DFT results

Task: estimate the r2SCAN result for the (100) surface of U2Pd2In (P4/mbm) (3.7 Å film).
Answer: workfunction 3.55 eV

Task: estimate the HSE06 result for monoclinic SrCuMnTe3 (010) (P2_1/m) (8.3 Å film).
Answer: workfunction 4.80 eV

Q: What does PBEsol give for perovskite YVO3 (100) (Pnma) (11.2 Å film)?
A: The workfunction is 3.36 eV.

Task: estimate the HSE06 result for the (11-20) surface of In2TeSe (R-3m) (6.4 Å film).
Answer: workfunction 4.60 eV

Q: What does PBEsol give for the (100) surface of HfZrCN (I-4m2) (4.6 Å film)?
A: The workfunction is 2.62 eV.

Q: What does r2SCAN give for hexagonal GdPdTl (10-10) (P-62m) (6.7 Å film)?
A: The workfunction is 3.41 eV.

Q: What does PBEsol give for tetragonal Sc2ZnAl (110) (P4/mmm) (4.7 Å film)?
A: The workfunction is 3.62 eV.

Q: What does r2SCAN+rVV10 give for tetragonal TiW4 (110) (I4/m) (19.9 Å film)?
A: The workfunction is 4.18 eV.

Q: What does PBEsol give for monoclinic Ca2Cu2Sn (010) (C2/c) (5.6 Å film)?
A: The workfunction is 2.71 eV.

Task: estimate the PBEsol result for cubic Y6Al2O (111) (Fm-3m) (10.9 Å film).
Answer: workfunction 3.60 eV

Task: estimate the r2SCAN result for tetragonal LaIrSbO (100) (P4/nmm) (12.6 Å film).
Answer: workfunction 3.49 eV

Task: estimate the r2SCAN+SOC result for tetragonal Ir4Al (110) (I4/m) (8.5 Å film).
Answer: workfunction 5.19 eV

Task: estimate the WC result for rhombohedral PtPdNi2 (11-20) (R-3m) (8.0 Å film).
Answer: workfunction 4.74 eV

Task: estimate the HSE06 result for a (100) film of ScRhPtIn (about 11 Å thick, with Cd for the outermost In).
Answer: workfunction 3.90 eV

Q: What does r2SCAN give for hexagonal ZrCuGa (11-20) (P-6m2) (6.2 Å film)?
A: The workfunction is 4.27 eV.

Q: What does PBEsol+SOC give for the (110) surface of TiFeCoSn (F-43m) (4.2 Å film) (remark: doubtful)?
A: The workfunction is 4.31 eV.

Task: estimate the r2SCAN result for orthorhombic ScCu2Si (001) (Cmcm) (6.3 Å film).
Answer: workfunction 3.89 eV

Q: What does r2SCAN+rVV10 give for a sheet of trigonal FeNiTe (P-3m1) (2 layers) (remark: doubtful)?
A: The workfunction is 4.23 eV.

Q: What does r2SCAN+rVV10 give for tetragonal ZrW2MoN2 (110) (P4mm) (6.4 Å film)?
A: The workfunction is 3.96 eV.

Q: What does HSE06 give for tetragonal TiW2 (001) (I4/mmm) (9.5 Å film)?
A: The workfunction is 3.97 eV.

Task: estimate the vdW-DF-cx result for the (110) surface of WCr5 (C2/m) (11.0 Å film).
Answer: workfunction 4.27 eV

Q: What does BLYP give for hexagonal Ir3Ni (11-20) (P-6m2) (6.7 Å film)?
A: The workfunction is 4.14 eV.

Task: estimate the r2SCAN+rVV10 result for the (100) surface of Pb2CdS3 (Imm2) (6.3 Å film) (remark: doubtful).
Answer: workfunction 4.47 eV

Q: What does r2SCAN+SOC give for orthorhombic TaW2Mo (010) (Immm) (8.9 Å film)?
A: The workfunction is 4.68 eV.